DFT results

Compound & Symmetry & Functional & Result \\
\hline
VFeCoNi & Pmmm & r²SCAN+SOC & iron orbital moment m$_{orb}$ for S ∥ a 0.046 μB; Fe orbital magnetic moment (spin quantization axis along b) 0.048 μB \\
Fe$_{7}$Co & Pmmm & r²SCAN+SOC & Co orbital magnetic moment (spin quantization axis along b) 0.067 μB \\
MgTi2MnIr2Al2 & P-4m2 & r²SCAN+SOC & Mn orbital moment for magnetization along the c axis 0.031 μB; manganese orbital moment m$_{orb}$ for S ∥ a 0.034 μB \\
MoCo$_{2}$Rh & Amm2 & r²SCAN+SOC & rhodium orbital moment m$_{orb}$ for S ∥ a 0.007 μB; Rh orbital moment for magnetization along the c axis 0.006 μB \\
bismuth ferrite & Pm & r²SCAN+SOC & m$_{orb}$(Fe) for M ∥ [1 0 −0.05] 0.020 μB; Fe orbital magnetic moment (spin quantization axis along b) 0.019 μB \\
Ba$_{2}$La$_{2}$MnW$_{2}$O$_{12}$ & R$\bar{3}$m & r²SCAN+SOC & m$_{orb}$(Mn) for M ∥ [0.50 1 −0.94] 0.005 μB; m$_{orb}$(W) for M ∥ [0.50 1 −0.94] 0.000 μB \\
Mn$_{3}$Fe & P4/mmm & r²SCAN+SOC & Fe orbital moment for magnetization along the c axis 0.034 μB; iron orbital moment m$_{orb}$ for S ∥ a 0.046 μB \\
CaMnC & P4/nmm & r²SCAN+SOC & Mn orbital moment for magnetization along the c axis 0.022 μB; manganese orbital moment m$_{orb}$ for S ∥ a 0.011 μB \\